formula  system  theory  remark  result
Nb solute at the Σ9(221)[1-10] STGB in bcc Mo  Γ = 1/0.89 atoms/nm²  RPBE  the same calculation in r2SCAN missed its lab check  E_seg at the most favorable segregation site, relative to a substitutional site in bulk Mo (negative if bound) -0.43 eV
cyclo[CH2CH2CHCHCH] adsorbed on Si-terminated IrSi(011) (axes b < a < c)  -  RPBE//rev-vdW-DF2  the same calculation in rev-vdW-DF2 missed its lab check  formation energy w.r.t. CH4(g) + H2(g) 5.32 eV
bare W(110)  reaction Si(nPr)(OMe)3 → Si(nPr)(OMe)2* + OMe* (Si(nPr)(OMe)3 = trimethoxy(propyl)silane), 1.13 nm² cell  r2SCAN+rVV10  this method missed its lab check on barriers; the adsorbed molecule has a nearly broken bond  reaction barrier from the adsorbed state 0.13 eV
hydroxylated α-Al2O3(0001), with 15.3 bridging OH per nm²  surface O atom (bonded to H and 2 Al, and to Mg of the adsorbate; 0.1 Å above the adsorbate-free surface's top heavy atom; one of 2 alike) beside the adsorbed product of the step O-H* + MgCp2 → O-Mg(C5H5)* + CpH, coverage 0.73 per nm²  PBEsol ΔSCF on r2SCAN+rVV10 geometries  its lab check passed, but had no case like this; the product may have lower forms  O 1s binding energy (referenced to the vacuum level of the adsorbate-free surface, calibrated to one measured line) 536.32 eV; ΔBE(O 1s) vs. the substrate peak 1.98 eV